First-principles data

compound; space group; case; functional; remark; result
cubic Laves phase LaPt2(100) surface; -; top layer half a plane of La, then 2 Pt; r2SCAN; -; surface relaxation Δz of the outer La atoms (relative to the slab center, outward positive) -0.20 Å
ThAuSi; P-6m2; dilute Sb solute; r2SCAN; "it replaces Si; with a chemical potential of -1.19 eV for the replaced atom"; E_sol relative to the pure solute element -1.00 eV